First-principles data

[G0W0 with the Wannier-Mott model (from r²SCAN)] Al2MgGeN4 (I-42m) (remark: with the binding by the Wannier-Mott model): computed optical gap E_opt from G_0W_0 plus the Bethe-Salpeter equation = 5.25 eV, lowest G₀W₀-BSE excitation energy at Q = 0 = 5.25 eV
[G0W0 with the Bethe-Salpeter equation (from r²SCAN)] cesium mercury iodide Cs2Hg3I8 (Cm): computed optical gap E_opt from G_0W_0 plus the Bethe-Salpeter equation = 3.03 eV, lowest G₀W₀-BSE excitation energy at Q = 0 = 3.03 eV, S_1 exciton binding energy on the G₀W₀ band structure = 0.44 eV
[G0W0 with the Wannier-Mott model (from r²SCAN)] yttrium silver telluride YAgTe2 (P-421m) (remark: with the binding by the Wannier-Mott model): computed optical gap E_opt from G_0W_0 plus the Bethe-Salpeter equation = 1.67 eV, lowest G₀W₀-BSE excitation energy at Q = 0 = 1.70 eV
[G0W0 with the Bethe-Salpeter equation (from r²SCAN)] scheelite WSrO4: computed optical gap E_opt from G_0W_0 plus the Bethe-Salpeter equation = 5.20 eV, lowest G₀W₀-BSE excitation energy at Q = 0 = 5.20 eV, computed exciton binding energy included in the optical gap = 1.88 eV